{"compound": "NiIrSr", "space_group": "Imma, orthorhombic", "system": "uniaxially strained by +0.8% along [100]", "method": "HSE12s+SOC", "calculated band-gap energy [eV]": 0.00}
{"compound": "InCd2AuSe4", "space_group": "I-42m, tetragonal", "method": "HSE12s", "calculated band-gap energy [eV]": 0.71}
{"compound": "TiCdCs2O4", "space_group": "I-4, tetragonal", "method": "vdW-DF3-opt2", "calculated band-gap energy [eV]": 3.25}
{"compound": "Cs3Cu2Cl3IBr", "space_group": "I-4m2", "method": "HSE", "calculated band-gap energy [eV]": 2.28}